Calculated properties

## YHfFe$_{4}$ (space group F$\bar{4}$3m)
DFT (PBEsol) results
ρ: 9.502 g/cm3
mean nearest-neighbour distance: 2.609 Å
lattice parameter a: 7.001 Å
mean distance between the yttrium site and the 16 closest atoms: 2.936 Å

## KNbO$_{3}$ (space group Pm$\bar{3}$m), +0.75% biaxial strain parallel to (001)
DFT (PBEsol) results
ρ: 4.666 g/cm3
mean nearest-neighbour distance: 2.163 Å
shortest center-to-vertex distance in the K coordination polyhedron: 2.825 Å
largest K–ligand distance in the first coordination shell: 2.839 Å
lattice strain perpendicular to the (001) planes: -0.256 %
observed: unstrained KNbO3 (cubic perovskite, Pm-3m): density 4.634 g/cm³ (calculated from crystal structure)

## TaNbSe$_{5}$ (space group Pmn2$_{1}$)
DFT (PBE) results
ρ: 4.334 g/cm3
mean nearest-neighbour distance: 2.396 Å
lattice parameter a: 4.779 Å
b lattice parameter: 7.003 Å
cell parameter along the c axis: 15.31 Å
d$_{avg}$ (Se site to first-shell neighbours): 2.654 Å

## Hf$_{3}$NbO$_{8}$ (space group I$\bar{4}$2m)
DFT (PBE) results
ρ: 9.369 g/cm3
mean nearest-neighbour distance: 2.038 Å
lattice parameter a: 5.075 Å
cell parameter along the c axis: 10.41 Å
mean distance between the niobium site and the 4 closest atoms: 1.989 Å

## A15 Ta$_{3}$Ge
DFT (PBE) results
ρ: 14.74 g/cm3
mean nearest-neighbour distance: 2.664 Å
lattice parameter a: 5.176 Å
mean distance between the tantalum site and the 14 closest atoms: 3.008 Å
observed: Ta3Ge (Fe3P type, I-4): density 14.83 g/cm³ (X-ray density, X-ray powder diffraction)

## In$_{2}$Ga$_{3}$BSb$_{6}$ (space group Pmm2)
DFT (PBEsol) results
ρ: 5.755 g/cm3
mean nearest-neighbour distance: 2.556 Å
lattice parameter a: 4.287 Å
b lattice parameter: 13.06 Å
cell parameter along the c axis: 6.080 Å
mean distance between the boron site and the 4 closest atoms: 2.379 Å

## NbPtNi (space group Imm2)
DFT (PBEsol) results
ρ: 13.55 g/cm3
mean nearest-neighbour distance: 2.672 Å
lattice parameter a: 2.764 Å
b lattice parameter: 3.750 Å
cell parameter along the c axis: 8.196 Å
mean distance between the niobium site and the 12 closest atoms: 2.718 Å

## MoNbS4 (space group Cmmm)
r2SCAN meta-GGA results
ρ: 4.520 g/cm3
mean nearest-neighbour distance: 2.402 Å
lattice parameter a: 8.370 Å
b lattice parameter: 8.432 Å
cell parameter along the c axis: 3.301 Å
mean distance between the niobium site and the 6 closest atoms: 2.444 Å

## YAl$_{2}$N$_{3}$ (space group P3m1)
DFT (PBEsol) results
ρ: 4.020 g/cm3
mean nearest-neighbour distance: 1.948 Å
lattice parameter a: 3.266 Å
cell parameter along the c axis: 8.266 Å
mean distance between the yttrium site and the 4 closest atoms: 2.178 Å

## HfZrRu$_{2}$O$_{8}$ (space group C222)
DFT (PBEsol) results
remark: not the ground state
ρ: 6.433 g/cm3
mean nearest-neighbour distance: 1.999 Å
lattice parameter a: 5.517 Å
b lattice parameter: 10.17 Å
cell parameter along the c axis: 5.518 Å
mean distance between the ruthenium site and the 6 closest atoms: 1.993 Å

## IrPtCu$_{6}$ (space group P$\bar{6}$m2)
DFT (PBE) results
ρ: 12.50 g/cm3
mean nearest-neighbour distance: 2.597 Å
lattice parameter a: 5.257 Å
cell parameter along the c axis: 4.266 Å
mean distance between the iridium site and the 12 closest atoms: 2.622 Å

## hcp Al, initially HCP
DFT (PBEsol) results
ρ: 2.746 g/cm3
mean nearest-neighbour distance: 2.841 Å
lattice parameter a: 2.841 Å
cell parameter along the c axis: 4.671 Å
minimum Al–neighbor distance d$_{min}$: 2.841 Å
observed: Al (fcc, Fm-3m): density 2.7 g/cm³

## InCuOTe (space group Pmm2)
DFT (PBEsol) results
ρ: 6.553 g/cm3
mean nearest-neighbour distance: 2.236 Å
lattice parameter a: 3.806 Å
b lattice parameter: 4.008 Å
cell parameter along the c axis: 5.349 Å
mean distance between the indium site and the 2 closest atoms: 2.137 Å

## VMnAlC (space group P3m1), P3m1 order with 33% unlike pairs
DFT (PBE) results
ρ: 5.191 g/cm3
mean nearest-neighbour distance: 2.150 Å
lattice parameter a: 2.899 Å
cell parameter along the c axis: 25.46 Å

## cubic GaAs
DFT (PBEsol) results
ρ: 5.288 g/cm3
mean nearest-neighbour distance: 2.452 Å
lattice parameter a: 5.664 Å
mean distance between the arsenic site and the 4 closest atoms: 2.452 Å
observed: density 5.32 g/cm³ (semi-insulating), a = 5.653 Å (zincblende, 300 K)

## MgAu$_{4}$Sn (space group F$\bar{4}$3m)
DFT (PBE) results
ρ: 12.49 g/cm3
mean nearest-neighbour distance: 2.953 Å
lattice parameter a: 7.910 Å
mean distance between the gold site and the 6 closest atoms: 2.797 Å

## zinc-blende TaN (space group F$\bar{4}$3m)
DFT (PBEsol) results
ρ: 12.33 g/cm3
mean nearest-neighbour distance: 2.043 Å
lattice parameter a: 4.718 Å
mean distance between the tantalum site and the 4 closest atoms: 2.043 Å
observed: TaN (phase not stated): density 14.4 g/cm³

## FeSi-type RuSi, -1.5% biaxial strain parallel to (001)
DFT (PBEsol) results
ρ: 8.426 g/cm3
mean nearest-neighbour distance: 2.374 Å
shortest center-to-vertex distance in the Ru coordination polyhedron: 2.374 Å
largest Ru–ligand distance in the first coordination shell: 2.873 Å
lattice strain perpendicular to the (001) planes: 1.750 %
observed: unstrained RuSi (cubic, T^4, P213): density 8.3 g/cm³

## Zn$_{2}$GeSnO$_{6}$ (space group R3)
DFT (PBEsol) results
ρ: 6.503 g/cm3
mean nearest-neighbour distance: 1.952 Å
lattice parameter a: 5.166 Å
cell parameter along the c axis: 13.86 Å
mean distance between the tin site and the 6 closest atoms: 2.076 Å

## CoAgSi2 (space group Pmn21)
DFT (PBE) results
ρ: 6.495 g/cm3
mean nearest-neighbour distance: 2.364 Å
lattice parameter a: 3.199 Å
b lattice parameter: 5.755 Å
cell parameter along the c axis: 6.194 Å
mean distance between the silver site and the 10 closest atoms: 2.697 Å

## Co3Fe (space group C2/m)
DFT (PBE) results
ρ: 8.697 g/cm3
mean nearest-neighbour distance: 2.478 Å
lattice parameter a: 8.303 Å
b lattice parameter: 2.511 Å
cell parameter along the c axis: 4.328 Å
β angle of the conventional unit cell: 100.1 degrees

## IrCoNi$_{2}$Si$_{8}$ (space group P2/m)
DFT (PBE) results
ρ: 5.948 g/cm3
mean nearest-neighbour distance: 2.343 Å
lattice parameter a: 6.743 Å
b lattice parameter: 3.861 Å
cell parameter along the c axis: 6.763 Å
β angle of the conventional unit cell: 109.8 degrees

## AsAl2BN4 (space group Pm)
DFT (PBE) results
ρ: 4.159 g/cm3
mean nearest-neighbour distance: 1.766 Å
lattice parameter a: 5.188 Å
b lattice parameter: 2.885 Å
cell parameter along the c axis: 5.222 Å
β angle of the conventional unit cell: 90.42 degrees

## LiCuIn2S4 (space group I-4)
DFT (PBE) results
ρ: 3.949 g/cm3
mean nearest-neighbour distance: 2.391 Å
lattice parameter a: 5.641 Å
cell parameter along the c axis: 11.32 Å
mean distance between the sulfur site and the 4 closest atoms: 2.447 Å